Simulation summary

tetragonal ScInN<sub>2</sub> (space group P4/mmm), uniaxially strained by -1.5% along [001]
functional: PET-OMat-S+D3(BJ) (machine-learned potential)
lowest zone-centre optic mode frequency (negative when imaginary): 159.9 cm-1

tetragonal MoNbN<sub>2</sub> (space group P4/mmm)
functional: PET-MAD-S 1.6 (machine-learned potential)
lowest zone-centre optic mode frequency (negative when imaginary): -375.1 cm-1